Simulation summary

1. InNbTeO5(TeO3) (Pca2_1, no. 29): DFT-r2SCAN mean Bader charge (In) 2.05 e, mean Bader charge (Nb) 2.88 e, mean Bader charge (Te) 2.44 e, mean Bader charge (O) -1.23 e
2. YNi4Pt (Cmmm, no. 65): DFT-r2SCAN mean Bader charge (Y) 1.81 e, mean Bader charge (Ni) -0.18 e, mean Bader charge (Pt) -1.08 e
3. NaSnS2 (R-3m, no. 166): DFT-r2SCAN mean Bader charge (Na) 0.85 e, mean Bader charge (Sn) 1.35 e, mean Bader charge (S) -1.10 e
4. Y6Pt2Te3Se (C2/m, no. 12): r2SCAN+rVV10 mean Bader charge (Y) 1.76 e, mean Bader charge (Pt) -2.40 e, mean Bader charge (Te) -1.41 e, mean Bader charge (Se) -1.51 e
5. CaGdNi2Al4 (Amm2, no. 38): DFT-r2SCAN mean Bader charge (Ca) 1.33 e, mean Bader charge (Gd) 1.40 e, mean Bader charge (Ni) -3.00 e, mean Bader charge (Al) 0.82 e
6. Lu6RuO12 (R-3): DFT-r2SCAN mean Bader charge (Lu) 2.22 e, mean Bader charge (Ru) 2.23 e, mean Bader charge (O) -1.29 e
7. ScTiAl4 (F-43m, no. 216): DFT-r2SCAN mean Bader charge (Sc) 1.38 e, mean Bader charge (Ti) 0.87 e, mean Bader charge (Al) -0.56 e
8. LiBa2AlO4 (P2_1/m, no. 11): DFT-r2SCAN mean Bader charge (Li) 0.88 e, mean Bader charge (Ba) 1.54 e, mean Bader charge (Al) 2.53 e, mean Bader charge (O) -1.62 e
9. YPt7Si2 (I4/mmm, no. 139): DFT-r2SCAN mean Bader charge (Y) 1.81 e, mean Bader charge (Pt) -0.72 e, mean Bader charge (Si) 1.61 e
10. C10H12S4 (P-1): r2SCAN+rVV10 mean Bader charge (C) -0.12 e, mean Bader charge (H) 0.03 e, mean Bader charge (S) 0.23 e
11. BaCa2Ir (Cmcm, no. 63): r2SCAN+rVV10 mean Bader charge (Ba) 0.79 e, mean Bader charge (Ca) 0.94 e, mean Bader charge (Ir) -2.67 e
12. Sc2NiAg (Fm-3m, no. 225): DFT-r2SCAN mean Bader charge (Sc) 1.52 e, mean Bader charge (Ni) -1.53 e, mean Bader charge (Ag) -1.51 e
13. Li2MnSnBr6 (R3, no. 146): r2SCAN+U+rVV10 mean Bader charge (Li) 0.91 e, mean Bader charge (Mn) 1.37 e, mean Bader charge (Sn) 1.21 e, mean Bader charge (Br) -0.73 e
14. Cr2VMoO6 (R3): r2SCAN+U mean Bader charge (Cr) 1.85 e, mean Bader charge (V) 1.95 e, mean Bader charge (Mo) 1.97 e, mean Bader charge (O) -1.27 e
15. Cr(SH)S (Pnma, no. 62): DFT-r2SCAN mean Bader charge (Cr) 1.40 e, mean Bader charge (H) 0.11 e, mean Bader charge (S) -0.75 e
16. ZrAgZn11 (C2/m, no. 12): DFT-r2SCAN mean Bader charge (Zr) 1.45 e, mean Bader charge (Ag) -0.56 e, mean Bader charge (Zn) -0.08 e